Calculated properties

According to PBEsol, a tetragonal VCo3Ga2(110) slab (P4/mmm, no. 123) (t_film = 5.7 Å) has a work function of 4.67 eV.
At the r2SCAN level, a (110) film of Ni2CuSb (about 10 Å thick, with Ag for the outermost Cu) shows a work function of 4.52 eV.